Calculated properties

At the DFT (r2SCAN) level, K2MoO2(P2O7) in C2/c shows an electron density of states mass of 24 m_e, an effective density of conduction states at 300 K of 2.9e+21 per cm³, a distance to the next conduction band of 0.00 eV, a hole density of states mass of 20 m_e, an effective density of valence states at 300 K of 2.2e+21 per cm³ and a distance to the next valence band of 0.00 eV.
At the hybrid DFT (HSE06) level, Bi6RuO12 in P-1 shows a calculated least direct gap of 0.58 eV.
According to DFT (r2SCAN), TaRhPt in Imm2 has a mean Bader basin volume (Ta) of 12.5 Å³, a mean Bader basin volume (Rh) of 15.8 Å³ and a mean Bader basin volume (Pt) of 18.0 Å³.
At the r2SCAN+rVV10 level, C8H6BrCl3O in P-1 shows a bulk over shear modulus of 2.48, a longitudinal sound speed of 2.88 km/s, a transverse sound speed of 1.47 km/s, a mean sound speed of 1.65 km/s, a Debye temperature of 210 K and a minimum lattice thermal conductivity of 0.59 W/(m K).
At the DFT (r2SCAN) level, Y2ScSe3 in Immm shows a nearest neighbours (Sc–Se) of 2.76 Å and a nearest neighbours (Y–Se) of 2.84 Å.
According to r2SCAN+rVV10, TlReCl6 in C2/c has a net moment of 0.2 μB per atom.
According to r2SCAN+rVV10, InSnSe2 in R-3m has a plasma frequency of 4.97 eV, a rms Fermi velocity of 7.18 ×10⁵ m/s, a resistivity times mean free path of 15.3 ×10⁻¹⁶ Ω m², a lowest plasma frequency of 4.91 eV, a highest plasma frequency of 5.10 eV and a resistivity times mean free path along best axis of 14.8 ×10⁻¹⁶ Ω m².
According to DFT (r2SCAN), SrCuSn3 in Cmcm has a states at the Fermi level of 0.33 per eV per atom.